Calculated properties

(20-21)-oriented hexagonal Mg2CdAs2 surface [P6_3mc, no. 186] by r2SCAN (remark: perhaps lowered by a distortion) -> surface energy σ 0.60 J/m²
monoclinic PtMo2O8 [C2/c, no. 15], N substitutional on O by the study of a defect (r2SCAN, against HSE06's band edges) -> defect formation energy E_f (EF at midgap, most favorable chemical potentials) 3.83 eV
(11-1)-oriented monoclinic Ag2InGaTe2Se2 surface [C2, no. 5] by r2SCAN+rVV10 -> surface energy σ 0.44 J/m²
hexagonal Nb2VN3 [P-62m, no. 189] by r2SCAN -> D_calc 7.63 g/cm^3, energy relative to competing phases 62 meV/atom, E_coh 6.60 eV per atom, electronic DOS g(EF) 0.09 per eV per atom
(10-10)-oriented trigonal TlTiTe2 surface [P-3m1, no. 164] by r2SCAN -> surface energy σ 0.24 J/m²
cubic MgPd4 [P2_13, no. 198] by r2SCAN -> formation enthalpy -0.32 eV per atom
orthorhombic LaBi2Se [Cmcm, no. 63] by rev-vdW-DF2 -> net magnetic moment μ 0.00 μB/atom
monoclinic Ba2LuBO2N2 [C2/m, no. 12] by r2SCAN -> D_calc 6.47 g/cm^3, E_coh 5.98 eV per atom
SrHf2TiN4 [R-3m] by r2SCAN -> calculated energy gap 0.00 eV
orthorhombic CdZnS2 [Pna2_1, no. 33] by r2SCAN -> volume 22.3 Å³/atom
orthorhombic NiCoCrNbO6 [Pna2_1, no. 33] by r2SCAN+rVV10 -> net magnetic moment μ 0.00 μB/atom
cubic Pb2BiIr3O11 [Pn-3, no. 201] by r2SCAN -> formation enthalpy -1.03 eV per atom
monoclinic LaYV2O6 [P2_1/m, no. 11] by HSE06 -> calculated energy gap 2.78 eV
(210)-oriented orthorhombic ZrRhAs surface [Pnma, no. 62] by r2SCAN -> surface energy σ 1.44 J/m²
monoclinic Tl2NbV5O16 [P2_1/m, no. 11] by r2SCAN -> shear modulus G 13 GPa, Young's modulus 33 GPa
triclinic LiNd5Cu2Ta(SO4)6(TeO3)6 [P1, no. 1] by r2SCAN+U -> D_calc 5.04 g/cm^3, energy relative to competing phases 44 meV/atom
cubic Mg2GeTe4 [Fd-3m, no. 227] by r2SCAN+rVV10 -> shear modulus G 13 GPa, Young's modulus 37 GPa
Mg4CdTe5 [I-4] by r2SCAN -> high-frequency dielectric constant ε∞ (r2SCAN) 5.35
rhombohedral ThPI [R-3m, no. 166] by r2SCAN -> shear modulus G 8 GPa, Young's modulus 21 GPa
(010)-oriented monoclinic CuSc31Se32S16 surface [C2/m, no. 12] by r2SCAN -> surface energy σ 0.48 J/m²
Tl7Pb15Bi5O [R3m] by RPBE (remark: relaxed again to a volume 10% larger than its try's) -> H adsorption energy (RPBE) -0.45 eV, energy of adsorption of OH (GGA-RPBE) 0.22 eV, difference in adsorption energy (H minus OH) calculated with the RPBE functional -0.67 eV
Hf2AlN MAX phase [P63/mmc], (10-10) surface by the study of adsorption in HSE06+D4 (starting from r2SCAN's structures) -> adsorption energy ΔE_H calculated with HSE06+D4 -0.89 eV, adsorption energy ΔE_N calculated with HSE06+D4 -2.14 eV, HSE06-D4 adsorption energy of H relative to that of N 1.26 eV
cubic Hf4Pt4InSn3 [P-43m, no. 215] by r2SCAN -> net magnetic moment μ 0.00 μB/atom
tetragonal BeAu2O4 [I4_1/a, no. 88] by r2SCAN+rVV10 -> net magnetic moment μ 0.00 μB/atom
L21 Ni2TiSn by r2SCAN -> shear modulus G 46 GPa, Young's modulus 127 GPa
rhombohedral K7NaSn8O12 [R32, no. 155] by HSE06 -> calculated electronic band gap Eg with SOC included 1.82 eV, D_calc 4.04 g/cm^3, energy relative to competing phases 23 meV/atom
PtAlSi [F-43m], (111) surface by r2SCAN -> surface energy σ 1.28 J/m²
monoclinic NaBiNiTeO6 [Pc, no. 7] by HSE06 -> maximum on-site magnetic moment 1.72 μ_B, spontaneous magnetization 0.00 T, E(lowest non-FM order) − E(FM) -6 meV per magnetic atom
monoclinic Be2SnSiAs4 [C2, no. 5], H interstitial by r2SCAN+rVV10, against HSE06's band edges -> ionisation energy of the defect's deepest level with respect to the closer band edge 0.75 eV, defect donor level below the conduction band edge 0.82 eV, energy of the defect's acceptor level (E_VBM = 0) 0.75 eV, E_f(H_i⁺, EF = E_VBM) 1.28 eV
ScTiSb [P4/nmm] by r2SCAN -> Wulff-shape surface energy Σγ_hkl A_hkl/ΣA_hkl 1.10 J/m², equilibrium morphology flatness 1.24, elongation of the Wulff polyhedron 1, formation energy ΔEf for a 5 nm crystallite -0.620 eV per atom
orthorhombic MnIr2 [Cmcm, no. 63] by r2SCAN -> shear modulus G 117 GPa, Young's modulus 303 GPa
Ti10O13 [C2/m] by r2SCAN -> bulk modulus 212 GPa